compound	space group	system	functional	remark	result
Al(111)/w-Al₀.₆₇Sc₀.₃₃N(0001)/Al(111) capacitor in short circuit	-	8 cation planes thick, ordered alloy with zigzag chains of the rarer cation, fcc Al strained to fit the film, abrupt single-domain model, with 1/3 F added for each outermost cation at its top interface, polarized toward the top interface	PBEsol with a finer k-mesh on r2SCAN+rVV10 geometries	not checked against measurements; an electrode reconstructed; an electrode reconstructed in the reference capacitor; includes any change in the interface's reconstruction	energy change from the stoichiometric interface (relative to F2 at 0 K, uncorrected) -3.96 eV per F added
gaseous V(O)Me	-	name: methyloxovanadium	binary-encounter-Bethe (BEB) theory on Hartree-Fock orbitals with an ωB97M-V threshold	not checked against measurements; Hartree-Fock's electronic state may differ from DFT's	peak total electron-impact ionization cross section 8.35 Å²; electron energy at the peak of the ionization cross section 80 eV
alpha-alumina	R3̄c, No. 167	vacancy–nitrogen complex (V_Al–N_O), charge -3, spin 1/2, about C1 symmetry, nucleus: Al with 5 O at 1.85 to 2.00 Å and 1 N at 1.89 Å, 1.89 Å from the atom with the most spin	DFT-HSE06	the isotropic part lacks core polarization	principal ²⁷Al hyperfine value (smallest in size) -27.2 MHz; principal ²⁷Al hyperfine value (middle in size) -28.9 MHz; principal ²⁷Al hyperfine value (largest in size) -29.6 MHz
amorphous HfO₂ surface bearing 6.7 OH groups per nm²	-	reaction O-[C4H12NSi]* + HfCpCl3 → O-Hf(C5H5)Cl2* + [C4H12NSi]Cl (HfCpCl3 = trichloro(cyclopentadienyl)hafnium) at a full inhibitor layer of bis(dimethylamino)dimethylsilane (bound by SiMe2(NMe2)2 + H* → SiC4H12N* + C2H7N; 1.7 per nm²), 1.19 nm² periodic slab model	optB88-vdW//r2SCAN+rVV10	not checked against measurements; one patch of a glass that a learned potential made	reaction energy (from the separated reactants to the adsorbed products) 0.12 eV; reaction energy (from the separated reactants to the separated products) 0.30 eV
otherwise H-covered Si(001) with a (2×1) reconstruction	-	reaction GeCl4(g) → GeCl3* + Cl* (dissociative adsorption) at the two atoms of one dimer (bare Si and bare Si), 2.36 nm² simulation cell	HSE06-D3(BJ)//r2SCAN+rVV10 with a ωB97M-V cluster correction	r2SCAN+rVV10 missed its lab check on barriers	activation barrier (from the adsorbed state) 0.28 eV; transition-state energy (relative to the separated reactants) -0.26 eV; reverse barrier 3.21 eV; overall barrier (largest rise from any state to a later one) 0.28 eV
a-InGaZnO (In:Ga:Zn = 2:1:1)	-	O atom (neighbours Ga at 1.91 Å (which has 4 O), Zn at 1.96 Å (4 O), In at 2.24 Å (6 O), In at 2.33 Å (6 O); 2.3 Å from the defect) at an O vacancy (charge +2; the missing O was bonded to 1 In and 2 Ga; nearest metals In at 2.0 Å, Ga at 2.6 Å, Ga at 2.7 Å, Zn at 3.1 Å and Zn at 3.3 Å)	r2SCAN ΔSCF	not checked against measurements; a learned potential made the glass; without the cell's charged background, about 0.2 eV higher per unit of positive charge	core-level O 1s binding-energy shift (relative to its element's mean in the defect-free film) 0.50 eV
gas-phase reaction Y(OMe)3 + H2O → Y(OH)(OMe)2 + MeOH	-	-	transition-state theory on ωB97M-V//PBE0-D3(BJ)	not checked against measurements; the saddle lies below the separated products; the reactants first form a complex; the barrier from the reactants' complex may be much higher; at the collision or kT/h limit	log10 of the rate per molecule in s⁻¹ under 100 Pa of the co-reactant (300 °C) 6.9; log10 of the rate per molecule in s⁻¹ under 100 Pa of the co-reactant (400 °C) 6.9
isolated system of one neutral silicon atom and one neutral strontium atom	-	lowest state found, referenced to the free atoms	scalar-relativistic CCSD(T)	not checked against measurements	interaction energy (0.6 Å apart) 614.3 eV; interaction energy (0.7 Å apart) 374.0 eV; interaction energy (0.8 Å apart) 245.0 eV; interaction energy (0.9 Å apart) 167.8 eV; interaction energy (1 Å apart) 115.9 eV; interaction energy (1.1 Å apart) 78.47 eV
amorphous In-Ga oxide (In:Ga = 1:2)	-	O atom (bonded to 3 In and 1 Ga; to 2 In and 1 Ga without the defect; 2.81 Å from the defect) at an O vacancy holding one H (charge +1; as H on metal; the missing O was bonded to 4 In; nearest metals In at 2.1 Å, In at 2.2 Å, In at 2.3 Å, Ga at 3.3 Å and In at 3.6 Å)	DFT-r2SCAN	not checked against measurements; a learned potential made the glass; without the cell's charged background, about 0.2 eV higher per unit of positive charge; with the core hole its sign may differ	initial-state O 1s binding-energy shift (relative to its element's mean in the defect-free film) -0.35 eV; initial-state O 1s binding-energy shift (relative to the same atom without the defect) 0.18 eV
CaNi₂Si	P6₃/mmc, No. 194	r2SCAN-relaxed structure	LAK	-	ballistic conductance per area (across the (0001) plane) 0.333 ×10¹⁵ S/m²; ballistic conductance per area (across the (10-10) plane) 0.886 ×10¹⁵ S/m²; ballistic conductance per area (across the (11-20) plane) 0.880 ×10¹⁵ S/m²; ballistic conductance per area (across the (10-11) plane) 0.845 ×10¹⁵ S/m²
amorphous SiO₂ surface bearing 4.1 OH groups per nm²	-	reaction pyrrole → NC4H4* + H* (by N-H scission, opening one of the surface's Si-O bonds), 1.45 nm² periodic slab model	HSE06-D3(BJ)//r2SCAN+rVV10	r2SCAN+rVV10 missed its lab check on barriers; one patch of a glass that a learned potential made; the slab has a lower form	transition-state energy (relative to the separated reactants) 1.31 eV
gas-phase dissociation Cu(acac)(NCMe) → Cu(NCMe) + acac	-	NCMe: acetonitrile, acac: acetylacetonato	r2SCAN-D4//ωB97X-D3(BJ)	not checked against measurements	bond dissociation energy at 0 K 4.28 eV
a-InGaZnO (In:Ga:Zn = 1:1:4)	-	In atom (neighbours O at 2.03, 2.05, 2.08 and 2.10 Å; nearest metal Zn at 3.00 Å; 5.07 Å from the defect) at an O vacancy (charge +1; the missing O was bonded to 3 Zn; nearest metals Zn at 1.9 Å, Zn at 1.9 Å, Zn at 2.5 Å, Zn at 3.0 Å and Zn at 3.0 Å)	DFT-r2SCAN	a learned potential made the glass; it may ionize in a larger cell; this form is never the stable one in HSE06	net s spin on the atom (in its PAW sphere) 0.008 electrons; net p spin on the atom (in its PAW sphere) 0.001 electrons; net d spin on the atom (in its PAW sphere) 0.000 electrons
non-crystalline InGaZnO₄ formed by cooling at 3 kelvin per picosecond	-	O atom (neighbours Zn at 1.96 Å (which has 4 O), In at 2.04 Å (4 O), In at 2.13 Å (6 O), Zn at 2.15 Å (3 O); 2.62 Å from the defect) at an O vacancy (charge 0; the missing O was bonded to 1 In, 1 Ga and 2 Zn; nearest metals Zn at 1.7 Å, Ga at 1.8 Å, Zn at 2.3 Å, In at 2.4 Å and Zn at 2.9 Å)	HSE06 ΔSCF on r2SCAN geometries	not checked against measurements; a learned potential made the glass	core-level O 1s binding-energy shift (relative to its element's mean in the defect-free film) 0.30 eV
otherwise clean Si(001)-2×1, with its top layer of Ge	-	reaction CH(CH3)2* → H* + C3H6(g) (β-hydride elimination; the group's β H atom goes to a surface Ge atom that is two bonds from its site) at the two atoms of one dimer (Ge-CH(CH3)2 and Ge-H), 2.36 nm² cell	RPBE//r2SCAN+rVV10	not checked against measurements; a state with two lone dangling bonds may have a lower, spin-polarized form	reaction energy (to the separated products) 1.30 eV; reaction energy (to the adsorbed products, before desorption) 1.12 eV; desorption energy of the gaseous product 0.18 eV
Li₂RhGa	F4̄3m, No. 216	(111) single crystal, in-plane transport perpendicular to [101̄], fully diffuse surface scattering (p = 0)	r2SCAN + a Boltzmann size-effect model	not checked against measurements; its bulk resistivity comes from a calculation that missed its lab check	thin-film resistivity at 295 K (5 nm thick) 16.1 μΩ cm; thin-film resistivity at 295 K (10 nm thick) 12.2 μΩ cm; thin-film resistivity at 295 K (20 nm thick) 10.1 μΩ cm